Ru at the metal/ceramic-type coincidence boundary joining Ir(111) to the Si-terminated (111) face of 3C-SiC, areal solute density 1/0.77 nm⁻², commensurate 4:3 surface cells, θ = 30°, ε(SiC) = 1.9%, 1.9% by r2SCAN meta-GGA (remark: not checked against measurements; an idealized interface, with no sites tried inside the SiC; the conductor would break within itself first) => ΔE_seg^s, bulk Ir substitutional site → Ir fracture surface (negative if segregation is favored) -0.10 eV